Calculated properties

Task: estimate the HSE result for chromium at an interstitial site (Cr$_{i}$) in ordered Ga$_{0.25}$Al$_{0.75}$P (space group P$\bar{4}$3m) (an ordered alloy) (remark: a lower state may be missing; a charge may not be stable; this method missed its lab check).
Answer: highest stable defect charge state 2 e

Task: estimate the LC-ωPBE-D3(BJ)/SMD//B3LYP-D4 result for aqueous OH⁻ cleaving the Si-Si bond of SiF$_{3}$-SiH$_{2}$PH$_{2}$ (phosphorus-doped Si, cluster model) (3 further explicit waters, etchant at 1 mol/L, associative path) (remark: this method missed its lab check).
Answer: effective activation Gibbs energy at 25 °C (maximum rise above the lowest preceding minimum, reactants included) 85.5 kJ mol⁻¹ and log10 k (Eyring, per bond, k in s⁻¹, 25 °C, 1 M etchant) -2.2

Q: What does rev-vdW-DF2 give for AlCl3* on Al3Ti(110) (Al-terminated) with 15.0 F per nm² pre-adsorbed (periodic surface cell of 1.4 square nanometres) (remark: the surface itself rearranges; the layer rearranges into a lower form than its reference; an adsorbed state may be short-lived; may include a further rebuilding of the surface)?
A: The longest Al-Cl bond length in the adsorbate is 2.13 Å.

Q: What does LAK with a full core hole on r2SCAN geometries give for the O atom (of those within 4 Å) whose 1s level changes most at an O vacancy (charge +2) in amorphous Ga-Zn-O with Ga:Zn = 1:2 (remark: such values missed their lab check; a learned potential made the glass; most sites include a lasting rearrangement of the glass)?
A: The spectral centroid E$_{c}$ of the O K-edge absorption over 528–548 eV at 1 eV broadening, calibrated using the measured ZnO peak and averaged over the 5 sites with 2 Ga + 1 Zn coordination is 538.65 eV, the spectral centroid E$_{c}$ of the O K-edge absorption over 528–548 eV at 1 eV broadening, calibrated using the measured ZnO peak and averaged over the 4 sites with 2 Ga + 2 Zn coordination is 538.62 eV, the spectral centroid E$_{c}$ of the O K-edge absorption over 528–548 eV at 1 eV broadening, calibrated using the measured ZnO peak and averaged over the 6 sites with 1 Ga + 2 Zn coordination is 538.47 eV, the spectral centroid E$_{c}$ of the O K-edge absorption over 528–548 eV at 1 eV broadening, calibrated using the measured ZnO peak and averaged over the 10 sites with 1 Ga + 3 Zn coordination is 538.45 eV, the E$_{onset}$(defect) − E$_{onset}$(defect-free) for the O K edge of the same atom, averaged over 31 sites is -0.14 eV and the lowest value over 31 sites of the oxygen K-edge X-ray absorption onset shift, referenced to the same atom without the defect is -1.32 eV.

Task: estimate the RPBE//r2SCAN+rVV10 result for the reaction SiHCl3(g) + H* → SiHCl2* + HCl(g) (exchange with a surface group; the molecule's Si atom gives one of its own H atoms to the leaving group, and takes the surface's) at a surface Sn atom next to Ge on H-covered Ge(001)-2×1 (2.56 nm² cell) (remark: not checked against measurements).
Answer: reaction barrier starting from an intermediate, E$_{act}$ 2.05 eV, transition state energy with respect to the isolated reactants 2.13 eV, reverse activation energy from the adsorbed products 1.27 eV and overall energy barrier including desorption (largest rise from any state to a later one) 2.13 eV

Q: What does LAK on r2SCAN geometries give for AlP (F-43m) with Zn on 3.12% of the Al sites (7.6×10²⁰ cm⁻³) (periodic array of neutral dopants, at the undoped r2SCAN lattice, no spin-orbit coupling) (remark: the same calculation in HSE06 missed its lab check)?
A: The computed energy gap change due to doping, between the band edges of host character is -0.067 eV.

Task: estimate the rev-vdW-DF2//r2SCAN+rVV10 result for the etch step *TaOF + *F → TaOF2(g) (the Ta is an adatom, and takes F from the terrace) on Ta(110) whose terrace holds 7.3 F atoms per nm² (1.23 nm² cell) (remark: not checked against measurements; a higher saddle may lie on the way; its electronic state is in doubt).
Answer: activation barrier 0.83 eV and reverse activation energy from the adsorbed products 0.61 eV

Task: estimate the r2SCAN ΔSCF result for Cd on Ga's site next to interstitial H in zinc-blende GaP (space group F-43m) (charge 0, atom: P with 1 H at 1.40 Å and 3 Ga at 2.36 Å, 1.4 Å from the defect) (remark: such values missed their lab check, which had only other elements; one k-point can split like atoms by about 0.3 eV).
Answer: P 2p BE shift vs. pristine crystal 0.62 eV, initial-state contribution to the P 2p core-level shift relative to the perfect crystal 0.41 eV and ΔE$_{B}$(P 2p) due to final-state effects (vs. the pristine host) 0.21 eV

Q: What does HSE give for C on O's site next to F on O's site in HfO2 (space group Pca21) (charge 0, spin 1/2, on the O site with 3 Hf at a mean 2.10 Å and the O site with 4 Hf at a mean 2.18 Å, about C1 symmetry, nucleus: Hf with 6 O at 2.04 to 2.29 Å and 1 C at 2.23 Å, 2.23 Å from the atom with the most spin) (remark: this charge is never the stable one; the electron may be partly the host's own)?
A: The atomic spin population (Voronoi partitioning) is 0.051 electrons, the PAW-sphere s spin population of the atom is 0.001 electrons, the spin-up minus spin-down p occupation in the atom's PAW sphere is 0.003 electrons and the integrated d spin density inside the atomic PAW sphere is 0.044 electrons.

Task: estimate the DD-PBE0 + transition-state theory with r2SCAN prefactors result for an O vacancy in amorphous In2O3 (mean over samples) (remark: a learned potential made the glass; not checked against measurements; some of HISS's saddles weren't converged).
Answer: lg(D / cm² s⁻¹) at 100 °C, Fermi level at E$_{C}$, with trapping at charge 0 -17.4 and lg(D / cm² s⁻¹) at 200 °C, Fermi level at E$_{C}$, with trapping at charge 0 -13.9

Q: What does r²SCAN give for an O atom (bonded to 1 In, 1 Ga and 1 Zn; 2.98 Å from the defect) at interstitial H (charge -1; as H on metal; nearest metals Ga at 1.8 Å, Zn at 1.8 Å, Zn at 2.8 Å, In at 2.9 Å and Ga at 3.1 Å) in amorphous In-Ga-Zn-O (In:Ga:Zn = 1:3:2) (remark: not checked against measurements; a learned potential made the glass; usually not the lowest form at this charge; without the cell's charged background, about 0.2 eV higher per unit of positive charge; with the core hole its sign may differ)?
A: The initial-state O 1s core-level binding energy shift relative to the O average in the defect-free film is -0.06 eV and the initial-state ΔBE(O 1s) vs. the same atom without the defect is -0.08 eV.

Task: estimate the r2SCAN+rVV10 result for the reaction O-Mn(C5H5)* + H2 → O-MnH* + CpH (co-reactant's ligand exchange; following O-H* + MnCp2 → O-Mn(C5H5)* + CpH; the grafted Mn is bonded to one O and one OH of the surface) on α-cristobalite SiO2(101) with 4.9 single silanols per nm² (1.63 nm² cell) (remark: this method missed its lab check on barriers; a lower path may exist; a second program differs on some of this step's energies; the reference surface isn't in its lowest form; the reference surface relaxed to a lower form).
Answer: activation barrier from the adsorbed state 1.09 eV, transition state energy with respect to the isolated reactants 1.02 eV, reverse activation energy from the adsorbed products 0.60 eV and overall energy barrier including desorption (largest rise from any state to a later one) 1.27 eV